First-principles data

r²SCAN run on rhombohedral CaLa2Si2S2 (space group R-3m) finished: volume = 23 Å³ per atom
HSE run on monoclinic BaW6Br3Cl11 (space group P21) finished: computed min. direct gap = 4.31 eV, computed band gap with SOC = 4.08 eV